DFT results

Calculations on chain-C6 adsorbed on Al/Ni-terminated NiAl(110) (chain-C6: a chain of bare carbon atoms) with r²SCAN+rVV10//rev-vdW-DF2 (remark: the same calculation in rev-vdW-DF2 missed its lab check) yield a formation energy (reference species: CH<sub>4</sub>(g), H<sub>2</sub>(g)) of 12.66 eV. With r²SCAN+rVV10, we obtain for HF on a single free h-BN sheet (molecular adsorbate, areal density 0.74 nm⁻²) a net atoms-in-molecules (Bader) charge on the adsorbate of -0.05 e and a vacuum energy level shift on adsorption of 0.57 eV. With r²SCAN+rVV10//rev-vdW-DF2, we obtain for adsorbed C<sub>2</sub>H<sub>2</sub> on β-phase Mo<sub>2</sub>N(001) with a mixed Mo–N termination (remark: the same calculation in rev-vdW-DF2 missed its lab check) a ΔE<sub>ads</sub> (negative for stable adsorption) of -2.93 eV and a formation energy (reference species: CH<sub>4</sub>(g), H<sub>2</sub>(g)) of 1.98 eV. Calculations on one Cu adatom on 0.25 ML O/Ir(111) with RPBE (remark: the same calculation in r2SCAN+rVV10 missed its lab check on metal adatoms; the added element's arrangement is assumed) yield a ΔE<sub>ads</sub> from the free atom (negative = exothermic) of -2.383 eV. With HSE06 ΔSCF on r²SCAN+rVV10 geometries, we obtain for a surface O atom (bonded to Ge, and to Si of the adsorbate; level with the adsorbate-free surface's top heavy atom) beside the adsorbed product of the step O-H* + SiH3(NiPr2) → O-SiH3* + HNiPr2 on Ge(100)-(2×1), with one OH and one H on each dimer, and every OH on the same side of the row (coverage 0.78 per nm²) (remark: its lab check passed, but had no case like this; the product may have lower forms) an O 1s core ionization energy (relative to the vacuum level of the surface with no adsorbate, calibrated using one experimental peak) of 535.53 eV. Calculations on the aqueous cleavage of the Si-P bond of SiH2(OH)-PH2 (a cluster model of phosphorus-doped silicon) by HF2⁻ (3 further explicit waters, etchant at 1 mol/L, associative path) with PBE0-D3(BJ)/SMD//B3LYP-D4 (remark: this method missed its lab check; no saddle was found, so a constrained structure stands in for it) yield a ΔG‡(TS1) vs. separated reactants (Si–F formation, 25 °C) of 47.5 kJ mol⁻¹. With HSE06 hybrid DFT, we obtain for Mg on Zn's site next to interstitial F in InGaZnO4 (P2/m) (Ga and Zn ordered in rows, charge 0, spin 1/2, about C1 symmetry, nucleus: Mg with 1 F at 1.88 Å and 5 O at 1.96 to 2.18 Å, part of the defect, 2.18 Å from the atom with the most spin) (remark: a lower, rearranged state exists) an e²qQ/h for ²⁵Mg of -10.9 MHz, a η<sub>Q</sub> of 0.72 and a net unpaired spin inside the atomic Voronoi polyhedron of 0.002 electrons. Calculations on the gold self-interstitial in AuAl (P2<sub>1</sub>/m) (unit cell angle β = 92°) with LAK + defect scattering theory (remark: not checked against measurements) yield an isotropic average of the dilute-limit defect resistivity per at.% of 11.2 μΩ cm per at.%. With B2GP-PLYP-D3(BJ)//ωB97X-D3(BJ), we obtain for the gas-phase dissociative electron attachment e⁻ + TeCl(OiPr) → Te(OiPr)⁻ + Cl (remark: not checked against measurements) a thermodynamic threshold (T = 0 K) of 0.86 eV. With r²SCAN+rVV10, we obtain for a C atom (bonded to H and 2 C) of intact adsorbed aniline on bare β-Si3N4(0001) (coverage 0.67 per nm²) (remark: the surface is metastable, as it has a lower form) a length of the C–H bond of 1.08 Å, a shortest C–C bond of 1.34 Å, a longest C–C bond of 1.47 Å and a z − z(top heavy atom of the adsorbate-free surface) of 1.7 Å. Calculations on a Ga atom (neighbours O at 1.88, 1.88 and 1.89 Å; nearest metal Ga at 2.80 Å; 2.16 Å from the defect) with the most spin in its sphere at an O vacancy holding one H (charge 0; as H on metal; the missing O was bonded to 3 Ga; nearest metals Ga at 1.7 Å, Ga at 2.2 Å, Ga at 2.4 Å, Ga at 3.1 Å and Zn at 3.5 Å) in amorphous oxide of Ga and Zn in the atomic ratio 5:1 with r2SCAN meta-GGA (remark: not checked against measurements; a learned potential made the glass; this method's Ga and In couplings were 30 to 70% too small in two measured radicals; the isotropic part lacks core polarization; this form is never the stable one in HSE06) yield an isotropic component of the ⁶⁹Ga hyperfine coupling tensor of 3804 MHz, a ⁶⁹Ga hyperfine tensor principal component with the smallest absolute value of 3726 MHz, an intermediate-magnitude principal component of the gallium-69 hyperfine interaction of 3727 MHz and a ⁶⁹Ga hyperfine principal value (largest in magnitude) of 3958 MHz. Calculations on the elementary step Rh(CH<sub>2</sub>CHCH<sub>2</sub>)<sub>2</sub>(CH<sub>2</sub>CHCH)* → Rh(CH<sub>2</sub>CHCH<sub>2</sub>)<sub>2</sub>* + CH<sub>2</sub>CHCH* on Si-terminated RhSi(011) in the MnP structure (b < a < c setting) with harmonic transition-state theory on r²SCAN+rVV10//rev-vdW-DF2 (remark: the same calculation in rev-vdW-DF2 missed its lab check on barriers; the saddle has no imaginary mode on a rigid slab; the barrier may be too low, as DFT didn't follow the whole path) yield a base-10 logarithm of the forward reaction rate constant in s⁻¹ at 200 °C of 5.6, a base-10 logarithm of the forward reaction rate constant in s⁻¹ at 300 °C of 7.0, a base-10 logarithm of the forward reaction rate constant in s⁻¹ at 400 °C of 8.0 and a log10 of the reverse rate constant in s⁻¹ at 300 °C, per site at unit coverages of -0.3. With r2SCAN meta-GGA, we obtain for vanadium (V, which isn't a vacancy) on Al's site in wurtzite AlN (P63mc) a local magnetic moment on the V atom in charge state -1, within its PAW sphere of 2.37 Bohr magnetons. Calculations on Ta/1H-MoTe<sub>2</sub> monolayer with one upper-face Te monovacancy (one Ta atom, no substrate) (transition state for permeation through the layer) with r²SCAN+rVV10 yield an E<sub>def</sub>(sheet) of 2.74 eV. With RPBE//r²SCAN+rVV10, we obtain for the reaction 1/2 H2(g) → H(surface) on H adsorbed on clean Si(100)-p(2×2) with tilted dimers, 3.4 atoms/nm² (1.18 nm² surface cell) (remark: r2SCAN+rVV10 missed its lab check on metals) an avg. reaction energy, zero to current coverage of -0.86 eV and a mean energy of reaction for raising the coverage from 1.7 per nm² to this value of -0.88 eV. With rev-vdW-DF2 on r²SCAN+rVV10 geometries, we obtain for the reaction Si-O + H2O → Si-OH + H-O of one molecule with one Si-O bond in ZrSiO<sub>4</sub> glass (one typical scissile bond of 1.58 Å, first coordination shell of the attacked Si: 4 O, of the leaving O: 1 Si and 1 Zr subtending 140°) (remark: barely checked against measurements; a learned potential made the glass; other bonds change too; probably about 0.2 eV too low, to judge by coupled cluster on molecules; the search is unsure in glasses with a metal; the attacked bond doesn't fully break) a TS energy (relative to the isolated molecule and bare glass) of 1.16 eV.